DFT results

* PtPdV₆Si₂Ge₂ [Pm]: PET-OMat-S (machine-learned potential) ΔEf -0.36 eV/atom
* Cu₃AsTe₄ [Pmn2₁]: PBEsol ΔEf 0.02 eV/atom
* Cs₂Po₅ [C2/m]: vdW-DF-C09 (remark: doubtful: it includes the strain energy of another functional's geometry) ΔEf -0.56 eV/atom
* AgLiMnAsTe₄ [I-4]: PET-OMat-S (machine-learned potential) ΔEf -0.20 eV/atom